The (100) facet of monoclinic cobalt monogermanide (film thickness 5.8 Å) was studied in optB86b-vdW, where its density of states within about 0.2 eV of the Fermi level equals 0.885 states/eV per atom.

Within r2SCAN+rVV10, the (010) facet of Co2 Fe3 Ni1 (space group Cmmm) (film thickness 11.7 Å) is found to have a density of states within about 0.2 eV of the Fermi level of 0.765 states/eV per atom, a spin polarisation near the Fermi level of -60.85 % and a largest spin moment on one atom of 3.167 μB.

Within DFT (PBEsol), the (11-20) facet of moncheite (platinum ditelluride) (film thickness 10.1 Å) (remark: doubtful) is found to have a density of states within about 0.2 eV of the Fermi level of 0.414 states/eV per atom.

Within DFT-LDA, C1 Hf1 N2 Ti2 (space group Immm) is found to have a density of states within about 0.2 eV of the Fermi level of 0.338 states/eV per atom.

Within DFT (PBEsol), Fe2Co (space group Fmmm) (remark: doubtful) is found to have a density of states within about 0.2 eV of the Fermi level of 0.783 states/eV per atom.

Within DFT (PBE), the (001) facet of B33 HfNi (film thickness 8.1 Å) is found to have a density of states within about 0.2 eV of the Fermi level of 0.870 states/eV per atom.

BaFeCoAs2 (space group I-4m2) was studied in DFT (PBE), where its density of states within about 0.2 eV of the Fermi level equals 0.567 states/eV per atom.

TiW2 (space group P-3m1) was studied in DFT-LDA, where its density of states within about 0.2 eV of the Fermi level equals 1.041 states/eV per atom and its mean Fermi velocity equals 3.811 10⁵ m/s.

The (101) facet of In2 Zn1 (space group I4/mcm) (film thickness 10.9 Å) was studied in DFT (PBE), where its density of states within about 0.2 eV of the Fermi level equals 0.496 states/eV per atom.

Within DFT (PBE), the (11-20) facet of Ag1 Al3 Cu1 (space group P3m1) (film thickness 4.3 Å) (remark: doubtful) is found to have a density of states within about 0.2 eV of the Fermi level of 0.376 states/eV per atom.

Within DFT (PBEsol), the (001) facet of Ni1 Pd1 Si2 (space group P21/m) (film thickness 11.7 Å) (remark: doubtful: the k-mesh, or the interpolation on it, may be too coarse) is found to have a density of states within about 0.2 eV of the Fermi level of 0.407 states/eV per atom.

The (001) facet of molybdenum dioxide (space group Fd-3m) (film thickness 4.1 Å) was studied in r2SCAN+rVV10, where its density of states within about 0.2 eV of the Fermi level equals 0.293 states/eV per atom.

Within DFT (PBEsol), the (100) facet of umangite (Cu3Se2) (film thickness 6.2 Å) is found to have a density of states within about 0.2 eV of the Fermi level of 0.716 states/eV per atom.

Within DFT (PBEsol), the (100) surface of TaW (space group C2/m) (16.0 Å film) is found to have a density of states within about 0.2 eV of the Fermi level of 0.820 states/eV per atom.

The (11-20) facet of tantalum hemicarbide (space group R-3m) (film thickness 7.7 Å) was studied in DFT (PBEsol), where its density of states within about 0.2 eV of the Fermi level equals 0.829 states/eV per atom.

Within DFT (PBEsol), the (11-20) facet of Cu2 Ga1 Sr1 (space group R-3m) (film thickness 8.4 Å) is found to have a density of states within about 0.2 eV of the Fermi level of 0.675 states/eV per atom.

Zr3N2 (space group R-3c) was studied in revPBE, where its density of states within about 0.2 eV of the Fermi level equals 0.410 states/eV per atom.

The (100) facet of Mo1 Nb1 W1 (space group Fmm2) (film thickness 6.3 Å) was studied in DFT (PBEsol), where its density of states within about 0.2 eV of the Fermi level equals 1.396 states/eV per atom.

The (110) facet of B2 NiMn (space group Pm-3m) (film thickness 10.3 Å) was studied in rev-vdW-DF2, where its density of states within about 0.2 eV of the Fermi level equals 0.612 states/eV per atom, its spin polarisation near the Fermi level equals -32.60 % and its largest spin moment on one atom equals 3.692 μB.

Within DFT-LDA, the (110) surface of CuZr2 (space group I4/mmm) (4.5 Å film) is found to have a density of states within about 0.2 eV of the Fermi level of 1.567 states/eV per atom.

The (001) facet of Co3 Ir2 (space group Immm) (film thickness 6.5 Å) was studied in DFT (r2SCAN), where its density of states within about 0.2 eV of the Fermi level equals 1.207 states/eV per atom, its spin polarisation near the Fermi level equals -40.31 % and its largest spin moment on one atom equals 2.072 μB.

The (100) facet of Co4 Ni1 Pt2 (space group C2/m) (film thickness 12.7 Å) was studied in optB88-vdW, where its density of states within about 0.2 eV of the Fermi level equals 1.237 states/eV per atom, its spin polarisation near the Fermi level equals -67.75 % and its largest spin moment on one atom equals 1.906 μB.

Within DFT-LDA, the (001) surface of NiSb2 (space group Pnnm) (5.8 Å film) is found to have a density of states within about 0.2 eV of the Fermi level of 0.542 states/eV per atom.

Within PBE+D3, the (11-20) surface of CuBi (space group P63/mmc) (4.3 Å film) is found to have a density of states within about 0.2 eV of the Fermi level of 0.302 states/eV per atom.